{"formula": "GaAsO4", "sg": "C2/m", "xc": "DFT-r2SCAN", "me* [m0]": 0.26}
{"formula": "Sr2NaKCl6", "sg": "R3", "case": "(10-10) biaxial strain, ε = -2.4%", "xc": "DFT-HSE06", "me* [m0]": 0.44}
{"formula": "Al4Te4BrClI2", "sg": "P1", "xc": "rev-vdW-DF2", "me* [m0]": 0.35}
{"formula": "Li6PO5I", "sg": "F-43m", "xc": "DFT-r2SCAN", "me* [m0]": 0.52}
{"formula": "NbLi3S2Se2", "sg": "Cmm2", "case": "under biaxial strain of +1.6% in the (100) plane, other dimensions fixed", "xc": "DFT-r2SCAN", "me* [m0]": 1.83}
{"formula": "C2H14F4O5TeZr", "sg": "P-1", "xc": "DFT (LDA)", "remark": "doubtful", "me* [m0]": 4.10}
{"formula": "PtTe2O8", "sg": "C2/m", "xc": "TM", "me* [m0]": 0.49}
{"formula": "HBr phase III", "case": "under biaxial strain of +2.4% in the (001) plane, other dimensions fixed", "xc": "PBEsol+D3(BJ)", "me* [m0]": 0.37}
{"formula": "C6H6In2F2O4", "sg": "P-1", "case": "at 1 GPa", "xc": "rVV10", "me* [m0]": 0.95}
{"formula": "HfZr3O8", "sg": "P1", "xc": "r²SCAN+rVV10", "me* [m0]": 1.95}
{"formula": "ScB4N5", "sg": "Imm2", "xc": "mTASK", "remark": "doubtful", "me* [m0]": 0.76}
{"formula": "Mg3Hg2Se5", "sg": "R3m", "xc": "PBEsol+D3", "me* [m0]": 0.06}
{"formula": "SnAt2", "sg": "R-3m", "xc": "rVV10", "me* [m0]": 0.17}
{"formula": "C38H40Cl6N6O2S2", "sg": "P-1", "case": "external pressure of 0.5 GPa", "xc": "HSE06+D3(BJ)", "remark": "doubtful", "me* [m0]": 1.04}
{"formula": "In4Ga3P3As4", "sg": "R3m", "case": "at 6 GPa", "xc": "DFT-PBEsol", "remark": "doubtful: the gap is so narrow that the bands may be inverted", "me* [m0]": 0.05}
{"formula": "C14H24Si2", "sg": "C2/m", "xc": "r²SCAN+D3(BJ)", "remark": "doubtful: the cell isn't fully relaxed", "me* [m0]": 2.70}